Within LDA, NbN [P6_3/mmc] (in the HfN lattice) is found to have a density of states within about 0.2 eV of the Fermi level of 0.314 states/eV per atom.
Within GLLB-SC, PbSnPAs [R3m] is found to have a calculated band gap of 1.06 eV.
Within PBE, In3Na5O4 [P2] is found to have a formation energy of -1.01 eV per atom.
Hg5Sn [R32] (-1.5% uniaxial strain along [0001]) was studied in PBE, where its lattice constant a equals 5.967 Å, its lattice constant c equals 15.69 Å, its density equals 11.55 g/cm³, its mean distance to the nearest neighbour equals 3.241 Å, its shortest distance from Hg to its first shell of neighbours equals 3.238 Å and its longest distance from Hg to its first shell of neighbours equals 3.599 Å.
anatase-type ZrO2 [I41/amd] (+2% biaxial strain in the (001) plane) was studied in LDA (VWN)+SOC, where its calculated band gap equals 3.60 eV. Experimentally, unstrained ZrO2 (phase not stated) has a band gap of 5.8 eV (indirect).
Within PBE, Dy2Ni2In [P4/mbm] is found to have a volume of 19.9 Å³ per atom.
Within PBEsol+D3(BJ), Li6O2ClBr [P4/mmm] (ε = +3.6% along [001], all other strain components zero) (remark: without LO-TO splitting) is found to have a highest zone-center phonon of 592 cm⁻¹.
Within LDA, SnReS3Se [P3m1] (remark: doubtful: it includes the strain energy of another functional's geometry) is found to have a formation energy of -0.24 eV per atom.
In2CrO6 [P-31m] (+1.5% [0001] uniaxial strain) was studied in MACE-MPA-0+D3(BJ) (machine-learned potential) (remark: without LO-TO splitting), where its highest zone-center phonon equals 576 cm⁻¹.
Ti3MoSi4 [Pmmm] (biaxially strained by -2.25% in the (010) plane, cell otherwise fixed) was studied in PET-OMat-S (machine-learned potential), where its lowest optical phonon at the zone centre (negative if imaginary) equals -33.66 cm⁻¹.
W3Ta [P2/m] was studied in PET-MAD-S 1.6 (machine-learned potential), where its volume equals 16.4 Å³ per atom.
MnVAsP [P3m1] (external pressure of 6 GPa) was studied in PBEsol, where its magnetic moment equals 0.34 μB per atom.